Simulation summary

Formula	System	Functional	Shortest Ta-Ta bond distance [Å]	Longest Ta-Ta bond distance [Å]	min. Ta-C bond length (C in adsorbate) [Å]	Longest surface–adsorbate Ta–C bond [Å]	Interatomic distance of the Ta-N bond (substrate to adsorbate) [Å]
pristine Ta(110)	surface Ta atom (bonded to 10 Ta, and to 3 C and N of the adsorbate; 0.1 Å above the adsorbate-free surface's top heavy atom) beside intact adsorbed pyridine, θ = 0.81 nm⁻²	r²SCAN+rVV10	2.80	3.47	2.27	2.42	2.29